Simulation summary

[HSE06 ΔSCF on r2SCAN geometries] bixbyite In2O3 (Ia-3), Mg on In's site next to Mo on In's site, charge +2, on the In site with 6 O at 2.18 Å and the In site with 6 O at 2.13 to 2.23 Å, atom: Mo with 6 O at 1.82 to 2.16 Å, part of the defect (remark: such values missed their lab check, which had only other elements): Mo 3d BE shift referenced to the molybdenum-on-indium defect with charge +3 = -0.39 eV
[r2SCAN ΔSCF] metal-insulator-metal stack (amorphous Al2O3, Mo(110) electrodes, O excess of 6.2 atoms/nm²), Mo atom (bonded to 1 O at 2.08 Å, 1 H at 2.13 Å and 6 Mo at 2.58 to 3.20 Å; bonded to the added H; in the electrode's outer plane) at H on O's site (1.0 Å outside the electrode's outer plane) in a stack (remark: atoms' shifts narrowly missed their lab check; one small model of the interface; the stack has a lower, rebuilt form): Mo 3d BE shift vs. the same atom without the defect = -0.21 eV